{"compound": "vanadium(110) bonded to magnesium fluoride (101)", "method": "r²SCAN+rVV10", "remark": "this method failed a lab check: a work of adhesion's change between two substrates", "W_sep [J m⁻²]": 1.11, "adhesion work (no more than twice the surface energy of the metal) [J m⁻²]": 1.11, "contact angle [degrees]": 128}
{"compound": "Pn-3m Cu2O(110) on Fd-3m ZnGa2O4(110)", "method": "r²SCAN+rVV10", "W_sep [J m⁻²]": 1.32, "shortest film–substrate distance [angstrom]": 1.82, "interface dipole potential [eV]": -0.288}
{"compound": "Fm-3m Pt(111) on P42/mnm ZnSb2O6(100)", "method": "r²SCAN+rVV10", "shortest film–substrate distance [angstrom]": 2.01, "interface dipole potential [eV]": -1.27}
{"compound": "4H silicon carbide (11-20)/orthorhombic strontium carbonate (101) stack", "method": "r²SCAN+rVV10 with HSE06 band edges", "band offset VBM(SiC) − VBM(SrCO3) [eV]": 3.14, "band offset CBM(SiC) − CBM(SrCO3) [eV]": -0.123}
{"compound": "P63/mmc TaS2(0001) on Fm-3m Co2FeAl(111), fit 2", "method": "r²SCAN+rVV10", "W_sep [J m⁻²]": 2.23, "shortest film–substrate distance [angstrom]": 2.17, "contact potential across the interface [eV]": 2.17}
{"compound": "Fm-3m NaCl(100) on I41/amd In2S3(001)", "method": "r²SCAN+rVV10", "W_sep [J m⁻²]": 0.502, "shortest film–substrate distance [angstrom]": 2.78, "interface dipole potential [eV]": -0.781}
{"compound": "film of cubic potassium chloride (100) on cuprite cuprous oxide (110), fit 3", "method": "r²SCAN+rVV10", "W_sep [J m⁻²]": 0.615, "shortest film–substrate distance [angstrom]": 2.18, "interface dipole potential [eV]": -1.07}
{"compound": "zirconia/PtSn interface", "method": "DFT (r2SCAN)", "remark": "a learned potential made the glass", "work function of the separated electrode [eV]": 4.41, "unrelaxed work of adhesion [J m⁻²]": 0.540}
{"compound": "scandium(0001) bonded to yttrium fluoride (111)", "method": "r²SCAN+rVV10", "metal–substrate distance [angstrom]": 1.26}
{"compound": "Fddd TiSi2(010) on Pm-3m BaSnO3(100)", "method": "r²SCAN+rVV10", "remark": "this method failed a lab check: work of separation", "W_sep [J m⁻²]": 2.31}
{"compound": "film of cubic lithium bromide (100) on cubic silver chloride (100)", "method": "r²SCAN+rVV10", "W_sep [J m⁻²]": 0.640, "shortest film–substrate distance [angstrom]": 2.60, "interface dipole potential [eV]": 0.252}
{"compound": "In0.375Ga0.625As0.8125Sb0.1875/Al0.625Ga0.375As0.4375Sb0.5625 heterojunction grown on InP(001)", "method": "HSE06+SOC", "band offset CBM(Al0.625Ga0.375As0.4375Sb0.5625) − CBM(In0.375Ga0.625As0.8125Sb0.1875) [eV]": 0.976, "band offset VBM(In0.375Ga0.625As0.8125Sb0.1875) − VBM(Al0.625Ga0.375As0.4375Sb0.5625) [eV]": 0.00569, "theoretical E_g(In0.375Ga0.625As0.8125Sb0.1875) [eV]": 0.505, "theoretical E_g(Al0.625Ga0.375As0.4375Sb0.5625) [eV]": 1.49}